Simulation summary

transition-state theory on ωB97M(2)//PBE0-D3(BJ) gives the gas-phase reaction TiCp2Me2 + NH3 → TiCp2Me(NH2) + CH4 (remark: not checked against measurements; the barrier from the reactants' complex may be much higher) a log10(k′/s⁻¹), with k′ the pseudo-first-order rate constant at 100 Pa co-reactant and 200 °C of -12.2, a log10(k′/s⁻¹), with k′ the pseudo-first-order rate constant at 100 Pa co-reactant and 300 °C of -9.7 and a log10(k′/s⁻¹), with k′ the pseudo-first-order rate constant at 100 Pa co-reactant and 400 °C of -7.9.